First-principles data

Compound  Symmetry  System  Method  Density of electronic states g(E) within roughly 0.2 eV on either side of the Fermi level [states/eV per atom]
W  Im-3m  (111) surface, 3.6 Å film  DFT-PBE  1.680
NbMoSe$_{4}$  No. 8  -  DFT (LDA)  0.558